Q: What does WC+SOC give for the (110) AuAg4 surface (No. 87) (slab thickness = 4.5 Å)?
A: The mean density of states in a window of roughly ±0.2 eV centred on E_F is 0.249 states/eV per atom.

Task: estimate the DFT (r2SCAN) result for the (100) Ta3TiC4 surface (No. 139) (slab thickness = 8.8 Å).
Answer: mean density of states in a window of roughly ±0.2 eV centred on E_F 0.267 states/eV per atom

Q: What does SCAN+rVV10 give for the (11-20) Sn2AsTe surface (No. 160) (slab thickness = 4.1 Å)?
A: The mean density of states in a window of roughly ±0.2 eV centred on E_F is 0.277 states/eV per atom.

Task: estimate the HSEsol result for the (11-20) TaFeGe surface (No. 186) (slab thickness = 6.1 Å).
Answer: mean density of states in a window of roughly ±0.2 eV centred on E_F 0.404 states/eV per atom, spin polarization around the Fermi energy -28.36 % and largest on-site spin moment 3.114 μB

Q: What does r2SCAN+D3(BJ) give for a sheet of Zr4TaS10 (No. 12) (2 monolayers)?
A: The mean density of states in a window of roughly ±0.2 eV centred on E_F is 0.276 states/eV per atom.

Q: What does vdW-DF-C09 give for the (0001) Cr3N2 surface (No. 167) (slab thickness = 4.7 Å)?
A: The mean density of states in a window of roughly ±0.2 eV centred on E_F is 0.752 states/eV per atom.

Task: estimate the MVS result for the (111) VRh3 surface (No. 221) (slab thickness = 6.5 Å).
Answer: mean density of states in a window of roughly ±0.2 eV centred on E_F 1.111 states/eV per atom

Task: estimate the DFT-LDA result for V2Al3 (No. 83).
Answer: mean density of states in a window of roughly ±0.2 eV centred on E_F 0.720 states/eV per atom

Task: estimate the hybrid DFT (HSE06) result for Sc3Sb2S (No. 164).
Answer: mean density of states in a window of roughly ±0.2 eV centred on E_F 0.267 states/eV per atom

Q: What does DFT-LDA give for the (010) Mo3CoNi2Si3 surface (No. 44) (slab thickness = 6.1 Å)?
A: The mean density of states in a window of roughly ±0.2 eV centred on E_F is 0.764 states/eV per atom.

Task: estimate the hybrid DFT (HSE06) result for the (100) TiB surface (No. 63) (slab thickness = 6.5 Å).
Answer: mean density of states in a window of roughly ±0.2 eV centred on E_F 0.446 states/eV per atom

Task: estimate the DFT (r2SCAN) result for the (010) TiMo2NbC4 surface (No. 12) (slab thickness = 6.1 Å).
Answer: mean density of states in a window of roughly ±0.2 eV centred on E_F 0.555 states/eV per atom

Q: What does optB88-vdW give for the (100) VNbO4 surface (No. 35) (slab thickness = 9.9 Å)?
A: The mean density of states in a window of roughly ±0.2 eV centred on E_F is 0.395 states/eV per atom, the spin polarization around the Fermi energy is 38.88 % and the largest on-site spin moment is 1.827 μB.

Task: estimate the HISS result for the (100) MoMn2B4 surface (No. 71) (slab thickness = 7.5 Å).
Answer: mean density of states in a window of roughly ±0.2 eV centred on E_F 0.214 states/eV per atom, spin polarization around the Fermi energy 3.26 % and largest on-site spin moment 3.461 μB

Task: estimate the DFT (r2SCAN) result for VW2 (I4/mmm).
Answer: mean density of states in a window of roughly ±0.2 eV centred on E_F 0.444 states/eV per atom and ⟨v_F⟩ 6.852 10⁵ m/s

Q: What does r2SCAN+SOC give for Rb2NbCl6 (No. 225)?
A: The mean density of states in a window of roughly ±0.2 eV centred on E_F is 1.117 states/eV per atom.

Q: What does DFT (PBEsol) give for the (11-20) surface of BaLa2Pt (R-3m) (10.6 Å film)?
A: The mean density of states in a window of roughly ±0.2 eV centred on E_F is 1.507 states/eV per atom.

Q: What does hybrid DFT (HSE06) give for the (110) HfPdAgAl surface (No. 216) (slab thickness = 9.1 Å)?
A: The mean density of states in a window of roughly ±0.2 eV centred on E_F is 0.393 states/eV per atom.

Task: estimate the DFT (r2SCAN) result for the (110) Ga2GeBi surface (No. 122) (slab thickness = 8.5 Å).
Answer: mean density of states in a window of roughly ±0.2 eV centred on E_F 0.128 states/eV per atom

Task: estimate the hybrid DFT (HSE06) result for the (100) Ni3Sn2Sb surface (No. 63) (slab thickness = 5.9 Å) (remark: doubtful).
Answer: mean density of states in a window of roughly ±0.2 eV centred on E_F 0.284 states/eV per atom

Q: What does MS0 give for the (100) IrPdZnSn surface (No. 119) (slab thickness = 12.4 Å)?
A: The mean density of states in a window of roughly ±0.2 eV centred on E_F is 0.381 states/eV per atom.

Q: What does BEEF-vdW give for the (110) Co3CuAl4 surface (No. 123) (slab thickness = 10.0 Å)?
A: The mean density of states in a window of roughly ±0.2 eV centred on E_F is 0.607 states/eV per atom.

Q: What does BEEF-vdW give for a (100) film of Co3PtNi2 (slab thickness of about 11 Å, surface indexed in the ordered cell)?
A: The mean density of states in a window of roughly ±0.2 eV centred on E_F is 1.150 states/eV per atom, the spin polarization around the Fermi energy is -71.05 % and the largest on-site spin moment is 1.882 μB.

Task: estimate the DFT (r2SCAN) result for the (11-20) Nb2CN surface (No. 156) (slab thickness = 7.7 Å).
Answer: mean density of states in a window of roughly ±0.2 eV centred on E_F 0.448 states/eV per atom

Q: What does vdW-DF3-opt2 give for a sheet of Hf2TiSe2Te4 (No. 12) (1 monolayer)?
A: The mean density of states in a window of roughly ±0.2 eV centred on E_F is 0.297 states/eV per atom.

Task: estimate the DFT (PBEsol) result for the (001) CoCu2 surface (No. 139) (slab thickness = 22.0 Å).
Answer: mean density of states in a window of roughly ±0.2 eV centred on E_F 0.862 states/eV per atom, spin polarization around the Fermi energy -62.51 % and largest on-site spin moment 1.583 μB

Task: estimate the mBEEF result for ordered In0.5Ga0.5Bi (No. 12).
Answer: mean density of states in a window of roughly ±0.2 eV centred on E_F 0.443 states/eV per atom

Q: What does hybrid DFT (HSE06) give for the (11-20) PtAg2Cu4 surface (No. 160) (slab thickness = 4.1 Å)?
A: The mean density of states in a window of roughly ±0.2 eV centred on E_F is 0.369 states/eV per atom.

Task: estimate the optB86b-vdW result for the (001) surface of SrPd5Bi2 (Immm) (5.7 Å film).
Answer: mean density of states in a window of roughly ±0.2 eV centred on E_F 0.893 states/eV per atom

Task: estimate the hybrid DFT (HSE06) result for the (10-10) Nb2IrAl3 surface (No. 194) (slab thickness = 8.9 Å).
Answer: mean density of states in a window of roughly ±0.2 eV centred on E_F 0.358 states/eV per atom

Task: estimate the DFT (PBEsol) result for the (010) MgPd3P surface (No. 11) (slab thickness = 7.8 Å).
Answer: mean density of states in a window of roughly ±0.2 eV centred on E_F 0.542 states/eV per atom

Task: estimate the TM result for the (010) Mg8Au3Sn2 surface (No. 65) (slab thickness = 13.7 Å).
Answer: mean density of states in a window of roughly ±0.2 eV centred on E_F 0.498 states/eV per atom